Relaxed structures from a DFT study of the reaction O-H* + SnCl4 → O-SnCl3* + HCl (first ligand exchange) on hydroxylated bixbyite In2O3(111), with 3.4 bridging OH per nm²

They can include metastable forms and reference structures, such as a clean host or a free molecule. Learned potentials proposed many of the starting structures, and made any amorphous part.

A slab (Cl4H12In48O78Sn), relaxed in r2SCAN+rVV10 with the first 49 atoms held:
143
Lattice="14.3236 0 0 -7.1618 12.4046 0 0 0 27.5" pbc="T T F"
H 4.276 0.312 6.001
H 11.913 3.546 6
H 5.291 8.563 6
H 0.086 6.326 6.257
H -1.729 9.163 6.256
H 1.632 9.319 6.257
O 4.125 0.157 6.938
O 12.12 3.493 6.937
O 5.232 8.755 6.94
O -0.043 6.332 7.211
O 1.694 9.202 7.21
O -1.659 9.272 7.21
O 3.449 5.996 7.621
O -3.697 6.417 7.621
O 0.241 12.394 7.621
O 8.838 3.029 7.812
O 5.363 3.233 7.812
O 7.277 6.14 7.812
O 10.528 0.131 7.859
O 2.008 3.218 7.858
O 8.942 9.053 7.859
In -1.904 5.331 8.169
In 3.492 8.091 8.17
In -1.595 11.385 8.169
In 3.666 1.933 8.328
In 7.031 1.986 8.265
In 10.812 2.209 8.328
In 9.084 5.096 8.264
In 5.364 5.319 8.264
In 7 8.26 8.328
In -0.003 8.269 8.389
In 1.7 5.216 8.525
In -3.497 8.32 8.525
In 1.79 11.269 8.525
In 0.347 2.245 8.673
In -5.394 10.978 8.673
In 5.04 11.583 8.672
O 1.87 0.644 8.817
O 12.826 1.298 8.816
O 6.782 10.46 8.818
O -0.257 4.351 9.133
O 3.517 10.007 9.134
O -3.268 10.448 9.133
O 5.279 0.783 9.196
O 11.002 4.181 9.196
O 5.197 7.437 9.195
O -1.653 7.294 9.305
O 1.667 7.327 9.305
O -0.021 10.185 9.306
O 7.306 2.249 10.328
O 5.425 4.941 10.334
O 8.721 5.211 10.32
O 10.547 1.842 10.522
O 3.486 2.344 10.534
O 7.445 8.227 10.517
O 1.941 4.871 10.707
O -3.908 8.275 10.678
O 1.953 11.646 10.688
O 5.255 11.65 10.845
O 0.29 2.019 10.855
O -5.56 11.151 10.85
In 2.058 0.883 11.166
In 5.42 1.288 11.21
In 12.528 1.348 11.169
In 10.495 4.056 11.204
In 5.546 7.061 11.21
In 6.878 10.186 11.162
In -0.014 4.145 11.307
In -3.579 10.323 11.292
In 3.567 10.339 11.312
In 7.157 4.142 11.355
In 8.757 1.201 11.464
In 3.812 4.199 11.51
In 1.78 6.924 11.46
In 8.898 6.993 11.451
In -2.062 7.392 11.454
In 0.263 10.49 11.455
O -0.297 6.256 11.772
O 1.888 9.023 11.778
O -1.605 9.529 11.77
O -1.942 3.392 11.941
O 5.174 9.024 11.943
O -3.271 12.381 11.937
O 6.873 0.05 12.13
O 10.834 5.938 12.132
O 3.748 6.369 12.162
O 7.016 6.049 12.341
O 5.603 3.051 12.389
O 8.882 3.331 12.367
O 12.656 0.969 13.314
O 7.158 10.52 13.281
O 1.712 1.045 13.356
O 9.128 0.853 13.464
O 0.247 3.968 13.478
O 9.02 7.509 13.453
O -3.881 10.158 13.452
O 3.6 10.682 13.481
O 3.38 3.94 13.563
O 1.486 6.981 13.801
O -1.862 7.625 13.801
O 0.354 10.21 13.804
In -0.357 6.045 13.96
In 2.099 9.108 13.963
In -1.768 9.683 13.956
In -1.718 3.072 14.112
In 5.346 9.438 14.106
In -3.724 12.248 14.055
In -0.008 0.024 14.211
In 7.326 0.011 14.333
In 3.474 6.072 14.349
In 10.645 6.361 14.332
In 8.962 2.967 14.444
In 7.309 6.349 14.416
In 10.824 0.184 14.479
In 1.813 2.974 14.514
In 5.317 3.284 14.477
In 8.734 9.315 14.463
O -1.811 11.633 14.732
O 7.045 2.135 14.849
O -2.017 5.066 14.771
O 5.474 5.368 14.756
O 3.766 8.167 14.773
O 8.949 5.064 14.861
O 10.88 2.277 15.035
O 6.903 8.343 15.022
O 3.763 1.676 15.257
O -5.543 11.405 15.311
O 0.039 1.963 15.408
O 5.449 11.484 15.394
O 2.115 4.812 15.69
O -4.124 8.138 15.666
O 1.906 11.901 15.684
H 5.52 11.367 16.348
H -5.311 11.5 16.254
H 0.037 1.947 16.374
H 2.38 4.692 16.61
H -4.085 8.118 16.626
H 1.805 12.054 16.629
Sn 4.191 1.387 17.197
Cl 5.019 3.677 17.251
Cl -3.732 11.539 17.67
Cl 6.331 0.677 17.89
Cl 2.133 2.198 18.129

A slab (Cl4H12In48O78Sn), relaxed in r2SCAN+rVV10 with the first 49 atoms held:
143
Lattice="14.3236 0 0 -7.1618 12.4046 0 0 0 27.5" pbc="T T F"
H 4.276 0.312 6.001
H 11.913 3.546 6
H 5.291 8.563 6
H 0.086 6.326 6.257
H -1.729 9.163 6.256
H 1.632 9.319 6.257
O 4.125 0.157 6.938
O 12.12 3.493 6.937
O 5.232 8.755 6.94
O -0.043 6.332 7.211
O 1.694 9.202 7.21
O -1.659 9.272 7.21
O 3.449 5.996 7.621
O -3.697 6.417 7.621
O 0.241 12.394 7.621
O 8.838 3.029 7.812
O 5.363 3.233 7.812
O 7.277 6.14 7.812
O 10.528 0.131 7.859
O 2.008 3.218 7.858
O 8.942 9.053 7.859
In -1.904 5.331 8.169
In 3.492 8.091 8.17
In -1.595 11.385 8.169
In 3.666 1.933 8.328
In 7.031 1.986 8.265
In 10.812 2.209 8.328
In 9.084 5.096 8.264
In 5.364 5.319 8.264
In 7 8.26 8.328
In -0.003 8.269 8.389
In 1.7 5.216 8.525
In -3.497 8.32 8.525
In 1.79 11.269 8.525
In 0.347 2.245 8.673
In -5.394 10.978 8.673
In 5.04 11.583 8.672
O 1.87 0.644 8.817
O 12.826 1.298 8.816
O 6.782 10.46 8.818
O -0.257 4.351 9.133
O 3.517 10.007 9.134
O -3.268 10.448 9.133
O 5.279 0.783 9.196
O 11.002 4.181 9.196
O 5.197 7.437 9.195
O -1.653 7.294 9.305
O 1.667 7.327 9.305
O -0.021 10.185 9.306
O 7.302 2.249 10.329
O 5.422 4.939 10.336
O 8.72 5.211 10.319
O 10.549 1.844 10.516
O 3.487 2.345 10.537
O 7.442 8.224 10.519
O 1.943 4.871 10.711
O -3.909 8.279 10.68
O 1.954 11.647 10.684
O -5.56 11.149 10.848
O 5.255 11.647 10.844
O 0.29 2.019 10.854
In 2.059 0.882 11.166
In 5.415 1.288 11.214
In 12.531 1.347 11.167
In 10.498 4.056 11.204
In 5.545 7.06 11.211
In 6.877 10.183 11.162
In -0.018 4.149 11.302
In -3.58 10.332 11.297
In 3.567 10.34 11.313
In 7.155 4.141 11.356
In 8.899 6.991 11.449
In 0.26 10.489 11.449
In 8.76 1.202 11.452
In 3.814 4.198 11.519
In 1.778 6.926 11.459
In -2.064 7.396 11.454
O -0.3 6.258 11.767
O 1.883 9.029 11.778
O -1.609 9.534 11.767
O -1.942 3.391 11.945
O 5.171 9.023 11.945
O -3.274 12.389 11.962
O 6.873 0.045 12.118
O 10.837 5.939 12.131
O 3.748 6.368 12.168
O 7.012 6.047 12.344
O 5.607 3.047 12.403
O 8.884 3.33 12.359
O 1.707 1.038 13.342
O 12.655 0.957 13.306
O 7.16 10.508 13.28
O 9.141 0.844 13.446
O 0.245 3.976 13.465
O 9.019 7.498 13.453
O -3.886 10.164 13.456
O 3.6 10.679 13.482
O 3.4 3.931 13.577
O 1.482 7 13.788
O -1.864 7.632 13.8
O 0.338 10.215 13.811
In -1.788 9.697 13.948
In -0.353 6.052 13.958
In 2.093 9.118 13.962
In -1.716 3.068 14.116
In 5.347 9.434 14.111
In -3.749 12.272 14.101
In -0.001 0.016 14.202
In 7.328 0.006 14.305
In 10.648 6.356 14.329
In 8.968 2.958 14.43
In 3.478 6.084 14.352
In 7.308 6.342 14.419
In 10.834 0.182 14.467
In 1.795 2.982 14.496
In 5.328 3.291 14.503
In 8.738 9.303 14.463
O -1.835 11.661 14.73
O 7.053 2.11 14.804
O -2.011 5.067 14.768
O 5.471 5.372 14.786
O 3.76 8.176 14.779
O 8.949 5.054 14.859
O 10.88 2.272 15.031
O 6.904 8.336 15.025
O -5.498 11.379 15.305
O 3.479 1.765 15.423
O 0 1.967 15.383
O 5.467 11.482 15.392
O 2.101 4.855 15.651
O -4.113 8.13 15.673
O 1.904 11.902 15.675
H -0.01 1.872 16.346
H 5.552 11.385 16.348
H -5.47 11.61 16.256
H 2.213 4.822 16.61
H -4.158 8.045 16.629
H 1.825 12.049 16.622
Cl 5.459 3.381 17.216
Sn 3.618 1.794 17.422
Cl 1.589 0.444 17.88
Cl 4.97 0.141 18.343
Cl 2.459 3.492 18.603

A slab (Cl4H12In48O78Sn), relaxed in r2SCAN+rVV10 with the first 49 atoms held:
143
Lattice="14.3236 0 0 -7.1618 12.4046 0 0 0 27.5" pbc="T T F"
H 4.276 0.312 6.001
H 11.913 3.546 6
H 5.291 8.563 6
H 0.086 6.326 6.257
H -1.729 9.163 6.256
H 1.632 9.319 6.257
O 4.125 0.157 6.938
O 12.12 3.493 6.937
O 5.232 8.755 6.94
O -0.043 6.332 7.211
O 1.694 9.202 7.21
O -1.659 9.272 7.21
O 3.449 5.996 7.621
O -3.697 6.417 7.621
O 0.241 12.394 7.621
O 8.838 3.029 7.812
O 5.363 3.233 7.812
O 7.277 6.14 7.812
O 10.528 0.131 7.859
O 2.008 3.218 7.858
O 8.942 9.053 7.859
In -1.904 5.331 8.169
In 3.492 8.091 8.17
In -1.595 11.385 8.169
In 3.666 1.933 8.328
In 7.031 1.986 8.265
In 10.812 2.209 8.328
In 9.084 5.096 8.264
In 5.364 5.319 8.264
In 7 8.26 8.328
In -0.003 8.269 8.389
In 1.7 5.216 8.525
In -3.497 8.32 8.525
In 1.79 11.269 8.525
In 0.347 2.245 8.673
In -5.394 10.978 8.673
In 5.04 11.583 8.672
O 1.87 0.644 8.817
O 12.826 1.298 8.816
O 6.782 10.46 8.818
O -0.257 4.351 9.133
O 3.517 10.007 9.134
O -3.268 10.448 9.133
O 5.279 0.783 9.196
O 11.002 4.181 9.196
O 5.197 7.437 9.195
O -1.653 7.294 9.305
O 1.667 7.327 9.305
O -0.021 10.185 9.306
O 7.332 2.228 10.334
O 5.463 4.939 10.322
O 8.727 5.185 10.339
O 3.484 2.354 10.519
O 7.446 8.213 10.533
O 10.542 1.83 10.56
O 1.951 4.887 10.68
O -3.913 8.264 10.684
O 1.957 11.65 10.718
O 0.308 2.031 10.835
O -5.566 11.142 10.84
O 5.25 11.649 10.85
In 12.559 1.359 11.127
In 2.064 0.874 11.152
In 5.405 1.303 11.192
In 10.497 4.028 11.211
In 5.572 7.076 11.209
In 6.883 10.187 11.173
In 0.016 4.156 11.297
In -3.589 10.326 11.304
In 3.566 10.331 11.33
In 7.163 4.115 11.364
In 8.759 1.178 11.549
In 3.826 4.228 11.458
In 1.796 6.931 11.451
In 8.902 6.974 11.467
In -2.063 7.385 11.452
In 0.262 10.485 11.465
O -0.29 6.259 11.763
O 1.898 9.027 11.784
O -1.615 9.532 11.762
O -1.912 3.4 11.91
O -3.264 12.384 11.929
O 5.186 9.052 11.958
O 6.871 0.085 12.122
O 10.837 5.91 12.136
O 3.777 6.416 12.11
O 5.604 3.041 12.385
O 8.883 3.253 12.396
O 7.001 6.017 12.374
O 1.658 0.998 13.292
O 12.738 0.963 13.252
O 7.192 10.481 13.305
O 0.298 3.968 13.468
O 3.334 4.082 13.46
O 9.024 7.463 13.471
O -3.913 10.18 13.452
O 3.576 10.691 13.554
O 9.084 0.734 13.668
O 0.348 10.261 13.741
O 1.504 6.97 13.762
O -1.863 7.619 13.775
In -0.329 6.058 13.953
In 2.06 9.064 13.98
In -1.798 9.67 13.951
In -1.627 3.112 14.061
In 5.362 9.421 14.131
In -3.72 12.343 14.086
In -7.114 12.4 14.21
In 7.15 0.021 14.284
In 11.01 0.261 14.335
In 3.512 6.062 14.318
In 10.662 6.338 14.331
In 1.905 2.948 14.472
In 8.944 2.956 14.48
In 5.215 3.187 14.456
In 7.285 6.288 14.452
In 8.751 9.283 14.456
O 3.796 8.131 14.701
O -1.886 11.586 14.748
O -1.971 5.084 14.782
O 7.024 2.133 14.927
O 10.933 2.342 14.858
O 8.959 5.041 14.894
O 5.475 5.245 14.892
O 3.674 1.84 15.03
O 6.92 8.3 15.035
O 5.518 11.483 15.339
O 0.04 1.955 15.383
O -5.471 11.412 15.394
O 2.18 4.803 15.677
O -4.079 8.135 15.669
H -0.112 1.965 16.334
H 5.434 11.39 16.298
H -5.396 11.542 16.345
O 0.608 11.985 16.417
H 2.275 4.832 16.633
H -4.113 8.049 16.626
Cl 0.885 8.956 16.574
H 7.758 0.489 16.756
Cl 10.47 0.51 17.22
Sn 1.938 10.921 17.534
Cl 3.947 9.687 17.721
Cl 1.056 11.11 19.656

A slab (Cl4H12In48O78Sn), relaxed in r2SCAN+rVV10 with the first 49 atoms held:
143
Lattice="14.3236 0 0 -7.1618 12.4046 0 0 0 27.5" pbc="T T F"
H 4.276 0.312 6.001
H 11.913 3.546 6
H 5.291 8.563 6
H 0.086 6.326 6.257
H -1.729 9.163 6.256
H 1.632 9.319 6.257
O 4.125 0.157 6.938
O 12.12 3.493 6.937
O 5.232 8.755 6.94
O -0.043 6.332 7.211
O 1.694 9.202 7.21
O -1.659 9.272 7.21
O 3.449 5.996 7.622
O -3.696 6.416 7.621
O 0.241 12.394 7.621
O 8.838 3.029 7.812
O 5.363 3.233 7.812
O 7.277 6.14 7.812
O 10.528 0.13 7.859
O 2.008 3.218 7.858
O 8.942 9.052 7.859
In -1.904 5.331 8.169
In 3.492 8.091 8.17
In -1.595 11.385 8.169
In 3.666 1.933 8.328
In 7.031 1.986 8.265
In 10.812 2.209 8.328
In 9.084 5.096 8.264
In 5.364 5.319 8.264
In 7 8.26 8.328
In -0.003 8.269 8.389
In 1.7 5.216 8.525
In -3.497 8.32 8.525
In 1.79 11.269 8.525
In 0.347 2.245 8.673
In -5.394 10.978 8.673
In 5.04 11.583 8.672
O 1.87 0.644 8.817
O 12.826 1.298 8.816
O 6.782 10.46 8.818
O -0.257 4.351 9.133
O 3.517 10.007 9.134
O -3.268 10.448 9.133
O 5.279 0.783 9.196
O 11.002 4.181 9.196
O 5.198 7.437 9.195
O -1.653 7.294 9.305
O 1.667 7.327 9.305
O -0.021 10.185 9.306
O 7.327 2.238 10.33
O 5.458 4.94 10.322
O 8.719 5.183 10.336
O 10.549 1.828 10.549
O 3.474 2.353 10.518
O 7.452 8.212 10.527
O 1.942 4.892 10.682
O -3.909 8.27 10.688
O 1.959 11.645 10.713
O 0.308 2.034 10.837
O -5.561 11.139 10.847
O 5.254 11.651 10.848
In 12.564 1.36 11.121
In 2.06 0.871 11.162
In 5.392 1.308 11.188
In 10.496 4.029 11.207
In 5.571 7.066 11.204
In 6.888 10.187 11.169
In 0.009 4.156 11.307
In -3.578 10.326 11.317
In 3.569 10.317 11.315
In 7.162 4.117 11.369
In 8.76 1.182 11.514
In 3.815 4.233 11.45
In 1.787 6.943 11.463
In 8.902 6.973 11.463
In -2.066 7.383 11.459
In 0.265 10.476 11.469
O -0.285 6.258 11.771
O 1.893 9.035 11.81
O -1.607 9.533 11.779
O -1.922 3.392 11.929
O 5.198 9.042 11.933
O -3.265 12.386 11.942
O 6.871 0.084 12.088
O 10.824 5.906 12.125
O 3.764 6.423 12.108
O 5.588 3.048 12.371
O 8.891 3.244 12.392
O 6.997 6.014 12.375
O 1.652 0.99 13.303
O 12.74 0.968 13.25
O 7.176 10.494 13.319
O 0.282 3.966 13.481
O 3.317 4.092 13.452
O 9.012 7.466 13.465
O -3.898 10.183 13.479
O 3.622 10.684 13.502
O 9.087 0.739 13.63
O -1.895 7.593 13.739
O 1.483 7.006 13.811
O 0.345 10.276 13.783
In -0.343 6.057 13.962
In 2.076 9.107 14.033
In -1.785 9.652 13.983
In -1.649 3.091 14.087
In 5.375 9.399 14.095
In -3.711 12.342 14.106
In 7.151 0.064 14.226
In -7.12 12.403 14.232
In 11.003 0.231 14.267
In 3.498 6.071 14.317
In 10.647 6.328 14.326
In 5.194 3.213 14.44
In 1.898 2.95 14.471
In 8.954 2.946 14.478
In 7.287 6.289 14.455
In 8.756 9.28 14.472
O 3.821 8.126 14.688
O -1.992 5.061 14.783
O -1.855 11.604 14.75
O 7.006 2.178 14.875
O 8.957 5.024 14.873
O 5.465 5.261 14.885
O 3.671 1.85 15.022
O 10.923 2.254 14.957
O 6.918 8.304 15.031
O 0.033 1.955 15.394
O -5.476 11.41 15.41
O 5.461 11.543 15.389
O 2.187 4.796 15.682
O -4.2 8.035 15.684
H -0.102 1.971 16.348
H 5.443 11.468 16.35
O 7.686 0.034 16.446
H -5.36 11.53 16.36
H 7.145 0.825 16.629
H 2.294 4.815 16.637
H -3.841 8.198 16.561
Cl -1.126 8.845 16.641
Cl 2.072 9.927 16.607
Sn -0.093 10.839 17.494
Cl -2.147 11.857 18.091
Cl 0.723 10.591 19.652

A slab (Cl3H11In48O78Sn), relaxed in r2SCAN+rVV10 with the first 49 atoms held:
141
Lattice="14.3236 0 0 -7.1618 12.4046 0 0 0 27.5" pbc="T T F"
H 4.276 0.312 6.001
H 11.913 3.546 6
H 5.291 8.563 6
H 0.086 6.326 6.257
H -1.729 9.163 6.256
H 1.632 9.319 6.257
O 4.125 0.157 6.938
O 12.12 3.493 6.937
O 5.232 8.755 6.94
O -0.043 6.332 7.211
O 1.694 9.202 7.21
O -1.659 9.272 7.21
O 3.449 5.996 7.621
O -3.697 6.417 7.621
O 0.241 12.394 7.621
O 8.838 3.029 7.812
O 5.363 3.233 7.812
O 7.277 6.14 7.812
O 10.528 0.131 7.859
O 2.008 3.218 7.858
O 8.942 9.053 7.859
In -1.904 5.331 8.169
In 3.492 8.091 8.17
In -1.595 11.385 8.169
In 3.666 1.933 8.328
In 7.031 1.986 8.265
In 10.812 2.209 8.328
In 9.084 5.096 8.264
In 5.364 5.319 8.264
In 7 8.26 8.328
In -0.003 8.269 8.389
In 1.7 5.216 8.525
In -3.497 8.32 8.525
In 1.79 11.269 8.525
In 0.347 2.245 8.673
In -5.394 10.978 8.673
In 5.04 11.583 8.672
O 1.87 0.644 8.817
O 12.826 1.298 8.816
O 6.782 10.46 8.818
O -0.257 4.351 9.133
O 3.517 10.007 9.134
O -3.268 10.448 9.133
O 5.279 0.783 9.196
O 11.002 4.181 9.196
O 5.197 7.437 9.195
O -1.653 7.294 9.305
O 1.667 7.327 9.305
O -0.021 10.185 9.306
O 7.324 2.227 10.339
O 5.45 4.94 10.328
O 8.725 5.185 10.341
O 3.475 2.356 10.519
O 7.453 8.205 10.523
O 10.543 1.829 10.552
O 1.943 4.89 10.683
O -3.899 8.276 10.693
O 1.955 11.653 10.712
O 0.301 2.029 10.836
O -5.553 11.14 10.837
O 5.258 11.647 10.84
In 12.553 1.351 11.147
In 2.056 0.872 11.165
In 5.384 1.313 11.186
In 10.499 4.031 11.215
In 5.569 7.07 11.209
In 6.891 10.179 11.161
In 0.005 4.148 11.306
In -3.579 10.335 11.316
In 3.576 10.336 11.314
In 7.161 4.117 11.369
In 0.263 10.483 11.437
In 8.767 1.185 11.535
In 3.812 4.231 11.466
In 1.782 6.931 11.453
In 8.907 6.978 11.47
In -2.061 7.387 11.461
O -0.29 6.26 11.77
O 1.861 9.041 11.78
O -1.588 9.539 11.794
O -1.921 3.392 11.926
O 5.184 9.04 11.941
O -3.263 12.391 11.952
O 6.849 0.052 12.081
O 10.837 5.915 12.134
O 3.759 6.436 12.125
O 5.592 3.043 12.384
O 8.883 3.248 12.397
O 7.001 6.017 12.372
O 12.691 0.944 13.267
O 1.643 0.995 13.292
O 7.209 10.466 13.27
O 0.281 3.969 13.473
O 3.308 4.092 13.464
O 9.031 7.477 13.469
O -3.88 10.184 13.468
O 3.587 10.679 13.488
O 9.039 0.716 13.652
O 1.487 7.001 13.794
O -1.859 7.621 13.79
In 2.098 9.092 13.943
O 0.37 10.267 13.934
In -0.338 6.042 13.959
In -1.794 9.675 13.976
In -1.653 3.078 14.094
In 5.379 9.436 14.111
In -3.74 12.342 14.121
In 7.093 0.09 14.198
In -7.139 12.382 14.206
In 3.493 6.078 14.335
In 10.654 6.343 14.339
In 10.953 0.21 14.384
In 1.878 2.943 14.483
In 8.94 2.957 14.49
In 5.182 3.205 14.454
In 7.278 6.293 14.451
In 8.75 9.295 14.474
O -1.993 5.072 14.773
O 3.783 8.167 14.756
O -1.861 11.609 14.787
O 6.999 2.14 14.88
O 10.894 2.307 14.887
O 8.944 5.044 14.884
O 5.455 5.258 14.882
O 3.661 1.847 15.026
O 6.91 8.291 15.011
O 0.014 1.951 15.366
O -5.458 11.407 15.353
O 5.584 11.407 15.352
O 2.166 4.81 15.681
O -4.081 8.139 15.678
H -0.189 1.907 16.313
H -5.575 11.447 16.316
O 3.275 12.089 16.464
H 2.262 4.818 16.638
H -4.17 8.044 16.632
H 2.568 11.49 16.726
Sn 5.116 11.467 17.284
Cl 7.265 10.655 18
Cl 12.622 1.228 18.129
Cl 3.913 9.815 18.421

A slab (Cl3H11In48O78Sn), relaxed in r2SCAN+rVV10 with the first 49 atoms held:
141
Lattice="14.3236 0 0 -7.1618 12.4046 0 0 0 27.5" pbc="T T F"
H 4.276 0.312 6.001
H 11.913 3.546 6
H 5.291 8.563 6
H 0.086 6.326 6.257
H -1.729 9.163 6.256
H 1.632 9.319 6.257
O 4.125 0.157 6.938
O 12.12 3.493 6.937
O 5.232 8.755 6.94
O -0.043 6.332 7.211
O 1.694 9.202 7.21
O -1.659 9.272 7.21
O 3.449 5.996 7.622
O -3.696 6.416 7.621
O 0.241 12.394 7.621
O 8.838 3.029 7.812
O 5.363 3.233 7.812
O 7.277 6.14 7.812
O 10.528 0.13 7.859
O 2.008 3.218 7.858
O 8.942 9.052 7.859
In -1.904 5.331 8.169
In 3.492 8.091 8.17
In -1.595 11.385 8.169
In 3.666 1.933 8.328
In 7.031 1.986 8.265
In 10.812 2.209 8.328
In 9.084 5.096 8.264
In 5.364 5.319 8.264
In 7 8.26 8.328
In -0.003 8.269 8.389
In 1.7 5.216 8.525
In -3.497 8.32 8.525
In 1.79 11.269 8.525
In 0.347 2.245 8.673
In -5.394 10.978 8.673
In 5.04 11.583 8.672
O 1.87 0.644 8.817
O 12.826 1.298 8.816
O 6.782 10.46 8.818
O -0.257 4.351 9.133
O 3.517 10.007 9.134
O -3.268 10.448 9.133
O 5.279 0.783 9.196
O 11.002 4.181 9.196
O 5.198 7.437 9.195
O -1.653 7.294 9.305
O 1.667 7.327 9.305
O -0.021 10.185 9.306
O 7.323 2.228 10.337
O 5.448 4.94 10.327
O 8.726 5.187 10.339
O 3.475 2.355 10.52
O 7.452 8.205 10.522
O 10.543 1.83 10.552
O 1.941 4.889 10.684
O -3.899 8.275 10.692
O 1.957 11.651 10.712
O 0.3 2.029 10.837
O -5.553 11.141 10.836
O 5.258 11.649 10.843
In 12.553 1.353 11.146
In 2.056 0.872 11.166
In 5.385 1.312 11.187
In 10.501 4.033 11.213
In 5.567 7.07 11.209
In 6.891 10.179 11.161
In 0.004 4.148 11.308
In -3.578 10.335 11.315
In 3.576 10.333 11.315
In 7.159 4.119 11.364
In 0.265 10.481 11.442
In 8.764 1.184 11.53
In 3.811 4.231 11.466
In 1.783 6.931 11.455
In 8.907 6.979 11.469
In -2.06 7.387 11.461
O -0.289 6.259 11.771
O 1.868 9.039 11.784
O -1.589 9.538 11.789
O -1.923 3.391 11.931
O 5.185 9.04 11.942
O -3.264 12.391 11.952
O 6.853 0.056 12.083
O 10.838 5.916 12.134
O 3.76 6.431 12.124
O 5.593 3.043 12.384
O 8.882 3.252 12.388
O 7.001 6.018 12.371
O 1.641 0.995 13.293
O 12.694 0.951 13.274
O 7.212 10.463 13.266
O 0.277 3.967 13.478
O 3.306 4.088 13.464
O 9.032 7.478 13.467
O -3.877 10.183 13.466
O 3.588 10.679 13.493
O 9.048 0.724 13.646
O 1.486 7.002 13.797
O -1.858 7.622 13.788
O 0.369 10.266 13.904
In -0.338 6.043 13.961
In 2.099 9.096 13.953
In -1.792 9.675 13.971
In -1.657 3.083 14.101
In 5.382 9.428 14.114
In -3.736 12.341 14.121
In 7.108 0.082 14.203
In -7.136 12.375 14.206
In 3.491 6.073 14.335
In 10.654 6.347 14.338
In 10.963 0.212 14.366
In 7.276 6.293 14.45
In 1.876 2.939 14.484
In 8.933 2.968 14.473
In 5.183 3.201 14.454
In 8.753 9.294 14.472
O 3.786 8.159 14.747
O -1.994 5.075 14.778
O -1.855 11.609 14.783
O 7.004 2.136 14.883
O 10.884 2.32 14.908
O 8.943 5.048 14.883
O 5.456 5.254 14.88
O 3.662 1.845 15.027
O 6.915 8.289 15.016
O -5.454 11.405 15.348
O 5.59 11.372 15.347
O 0.01 1.943 15.376
O 2.165 4.804 15.681
O -4.079 8.138 15.677
H -0.176 1.913 16.327
H -5.577 11.448 16.311
O 3.315 12.198 16.463
H 2.26 4.816 16.638
H -4.164 8.047 16.631
H 10.263 0.641 16.877
Sn 5.138 11.488 17.277
Cl 7.32 10.776 18.016
Cl 12.583 1.242 18.213
Cl 3.998 9.755 18.31

A slab (Cl3H11In48O78Sn), relaxed in r2SCAN+rVV10 with the first 49 atoms held:
141
Lattice="14.3236 0 0 -7.1618 12.4046 0 0 0 27.5" pbc="T T F"
H 4.276 0.312 6.001
H 11.913 3.546 6
H 5.291 8.563 6
H 0.086 6.326 6.257
H -1.729 9.163 6.256
H 1.632 9.319 6.257
O 4.125 0.157 6.938
O 12.12 3.493 6.937
O 5.232 8.755 6.94
O -0.043 6.332 7.211
O 1.694 9.202 7.21
O -1.659 9.272 7.21
O 3.449 5.996 7.621
O -3.697 6.417 7.621
O 0.241 12.394 7.621
O 8.838 3.029 7.812
O 5.363 3.233 7.812
O 7.277 6.14 7.812
O 10.528 0.131 7.859
O 2.008 3.218 7.858
O 8.942 9.053 7.859
In -1.904 5.331 8.169
In 3.492 8.091 8.17
In -1.595 11.385 8.169
In 3.666 1.933 8.328
In 7.031 1.986 8.265
In 10.812 2.209 8.328
In 9.084 5.096 8.264
In 5.364 5.319 8.264
In 7 8.26 8.328
In -0.003 8.269 8.389
In 1.7 5.216 8.525
In -3.497 8.32 8.525
In 1.79 11.269 8.525
In 0.347 2.245 8.673
In -5.394 10.978 8.673
In 5.04 11.583 8.672
O 1.87 0.644 8.817
O 12.826 1.298 8.816
O 6.782 10.46 8.818
O -0.257 4.351 9.133
O 3.517 10.007 9.134
O -3.268 10.448 9.133
O 5.279 0.783 9.196
O 11.002 4.181 9.196
O 5.197 7.437 9.195
O -1.653 7.294 9.305
O 1.667 7.327 9.305
O -0.021 10.185 9.306
O 7.32 2.231 10.333
O 5.453 4.937 10.323
O 8.726 5.188 10.338
O 3.471 2.349 10.52
O 7.456 8.208 10.521
O 10.545 1.83 10.556
O 1.939 4.892 10.682
O -3.897 8.275 10.693
O 1.954 11.652 10.708
O 0.303 2.031 10.839
O -5.553 11.139 10.838
O 5.257 11.651 10.844
In 12.559 1.353 11.138
In 2.051 0.87 11.173
In 5.384 1.308 11.186
In 10.5 4.031 11.212
In 5.568 7.071 11.207
In 6.893 10.185 11.161
In 0.01 4.155 11.306
In -3.578 10.334 11.314
In 3.571 10.326 11.316
In 7.157 4.121 11.362
In 8.756 1.185 11.518
In 3.81 4.228 11.455
In 1.788 6.945 11.462
In 8.909 6.978 11.464
In -2.056 7.388 11.462
In 0.272 10.474 11.453
O -0.281 6.265 11.78
O 1.874 9.04 11.811
O -1.594 9.542 11.789
O -1.915 3.392 11.92
O 5.197 9.047 11.929
O -3.269 12.389 11.953
O 6.85 0.055 12.084
O 10.847 5.91 12.132
O 3.761 6.411 12.102
O 5.593 3.04 12.38
O 8.876 3.257 12.382
O 7.001 6.021 12.371
O 1.625 0.97 13.31
O 12.702 0.95 13.273
O 7.221 10.472 13.285
O 0.284 3.969 13.479
O 3.304 4.069 13.454
O 9.045 7.47 13.461
O -3.887 10.19 13.478
O 3.58 10.692 13.476
O 9.037 0.743 13.632
O 1.494 7.017 13.824
O -1.86 7.627 13.785
O 0.366 10.274 13.889
In -0.325 6.061 13.97
In 2.119 9.117 14.024
In -1.785 9.678 13.971
In -1.642 3.106 14.081
In 5.402 9.415 14.098
In -3.743 12.335 14.114
In 7.107 0.072 14.208
In 10.95 0.237 14.297
In 3.499 6.052 14.314
In 10.662 6.34 14.333
In 7.162 12.367 14.25
In 5.179 3.185 14.449
In 1.874 2.927 14.483
In 8.915 2.973 14.465
In 7.274 6.285 14.451
In 8.762 9.278 14.47
O 3.849 8.107 14.639
O -1.976 5.089 14.786
O -1.865 11.608 14.787
O 6.997 2.127 14.88
O 10.892 2.37 14.857
O 8.945 5.048 14.888
O 5.463 5.232 14.876
O 3.654 1.832 15.032
O 6.939 8.283 15.022
O -0.002 1.929 15.381
O 5.514 11.308 15.36
O -5.489 11.394 15.409
O 2.176 4.785 15.677
O -4.071 8.13 15.682
H -0.187 1.856 16.33
H -5.473 11.505 16.367
O 10.494 0.284 16.486
H 10.792 1.2 16.627
H 2.27 4.803 16.633
H -4.162 8.018 16.633
Cl 2.64 9.929 16.874
Sn 4.667 11.287 17.154
Cl 13.018 0.669 18.241
Cl 5.701 9.622 18.415
